{"compound": "perovskite-type LaRh3B", "system": "substitutional aluminum on the boron site (Al(B)), 12.5% Al doping", "method": "DFT (PBEsol)", "average DOS within approximately ±0.4 eV of the Fermi level [states/eV per atom]": 0.597}
{"compound": "La6BiSb3Te2", "space_group": "P-1", "method": "r2SCAN meta-GGA", "a-axis length [Å]": 4.634, "b-axis lattice constant [Å]": 9.281, "cell parameter along the c axis [Å]": 10.37}
{"compound": "BaRuTeO6", "space_group": "P312", "method": "r²SCAN+rVV10", "largest atomic spin magnetic moment [μB]": 1.288}
{"compound": "Bi3Se4", "space_group": "R-3m", "system": "substitutional titanium on the bismuth site (Ti(Bi)) (site 1 of 2), site fraction 1/12", "method": "r²SCAN+D3(BJ)-ATM", "average DOS within approximately ±0.4 eV of the Fermi level [states/eV per atom]": 0.466, "spin polarisation of the electronic states near the Fermi level [%]": 20.56, "net magnetic moment of the simulation cell (spin only) [μB]": 1.883, "largest atomic spin magnetic moment [μB]": 1.338}
{"compound": "W2Si", "space_group": "Fddd", "system": "substitutional gallium on the silicon site (Ga(Si)), site fraction 1/12", "method": "DFT (PBEsol)", "average DOS within approximately ±0.4 eV of the Fermi level [states/eV per atom]": 0.507}
{"compound": "Ba5Mg", "space_group": "C2/m", "method": "DFT (PBEsol)", "volume per atom [Å³ per atom]": 51}
{"compound": "La2YGaN", "space_group": "P4/mmm", "system": "neutral N vacancy, 30-atom cell", "method": "DFT-LDA", "average DOS within approximately ±0.4 eV of the Fermi level [states/eV per atom]": 0.652}
{"compound": "TaNb14Rh", "space_group": "P4/mmm", "method": "HSE06 hybrid DFT", "average DOS within approximately ±0.4 eV of the Fermi level [states/eV per atom]": 0.961}
{"compound": "LiAgGa2S4", "space_group": "I-4", "system": "substitutional zinc on the silver site (Zn(Ag)), site fraction 1/4", "method": "SOGGA", "computed largest energy gap near the Fermi level [eV]": 1.708, "computed electronic gap between occupied and empty levels [eV]": 0.000}
{"compound": "LaSnBi2", "space_group": "P4/mmm", "system": "neutral bismuth-on-tin antisite defect (Bi(Sn)), 32-atom cell, chemical potentials of the pure elements", "method": "r2SCAN meta-GGA", "formation enthalpy [eV]": -0.1}
{"compound": "TiCr2", "space_group": "Fd-3m", "system": "substitutional ruthenium on the chromium site (Ru(Cr)), site fraction 1/16", "method": "MS-B86bl", "average DOS within approximately ±0.4 eV of the Fermi level [states/eV per atom]": 0.652}
{"compound": "Sr3InAlSi2", "space_group": "Imm2", "system": "(100) slab, film 8.5 angstroms in thickness", "method": "HSE12", "remark": "doubtful: it includes the strain energy of another functional's geometry", "E_surf [J/m²]": 0.9}
{"compound": "MgMoF5", "space_group": "C2/c", "system": "neutral fluorine monovacancy (V(F)) (site 1 of 3), 28-atom cell, chemical potentials of the pure elements", "method": "DFT (PBEsol)", "remark": "not the ground state; doubtful: the cell isn't fully relaxed", "formation enthalpy [eV]": 4.7}
{"compound": "Ti4TaMo3C6", "space_group": "P1", "method": "PET-MAD-S 1.6 (machine-learned potential)", "volume per atom [Å³ per atom]": 12}
{"compound": "Na2PtSe2", "space_group": "Cmc2_1", "system": "(100) slab, film 7.4 angstroms in thickness", "method": "r2SCAN meta-GGA", "E_surf [J/m²]": 0.8}
{"compound": "Ge23Se", "space_group": "P1", "system": "well-separated dopants", "method": "GFN1-xTB (tight binding)", "computed electronic gap between occupied and empty levels [eV]": 0.000}
{"compound": "Ca3FeO", "space_group": "Pm-3m", "method": "DFT (PBEsol)", "bulk modulus [GPa]": 49}
{"compound": "SnGe2Si7", "space_group": "Imm2", "system": "Co substituting for Si (site 4 of 7), 1 in 35", "method": "r2SCAN meta-GGA", "substitutional energy [eV]": 1.7}
{"compound": "gamma-InSe", "system": "substitutional gold on the indium site (Au(In)) (site 2 of 2), 25% Au doping", "method": "r2SCAN meta-GGA", "net magnetic moment of the simulation cell (spin only) [μB]": 0.000, "largest atomic spin magnetic moment [μB]": 0.000}
{"compound": "FeCo2Pt", "space_group": "I-4m2", "system": "(100) slab, film 7.2 angstroms in thickness", "method": "r2SCAN meta-GGA", "average nearest-neighbor distance ⟨dNN⟩ [Å]": 2.523, "slab thickness d between the centres of the outermost atoms [Å]": 5.556, "separation of the closest pair of atoms [Å]": 2.488}
{"compound": "MoPt3Pd3", "space_group": "P6_3/m", "system": "(0001) slab, film 6.7 angstroms in thickness", "method": "vdW-DF-cx", "average DOS within approximately ±0.2 eV of the Fermi level [states/eV per atom]": 0.840}
{"compound": "MnIr4", "space_group": "I4/m", "system": "(001) slab, film 3.8 angstroms in thickness", "method": "r²SCAN+SOC", "remark": "not the ground state; doubtful", "average DOS within approximately ±0.2 eV of the Fermi level [states/eV per atom]": 1.323}
{"compound": "Ta10Ge5Si", "space_group": "F222", "system": "neutral Ge vacancy (10-fold site), 32-atom cell", "method": "HSE06 hybrid DFT", "average DOS within approximately ±0.4 eV of the Fermi level [states/eV per atom]": 0.250}
{"compound": "Sr2YAg2", "space_group": "P4/mbm", "system": "substitutional indium on the silver site (In(Ag)), site fraction 1/12", "method": "PET-OMAD-S (machine-learned potential)", "substitutional energy [eV]": -0.3}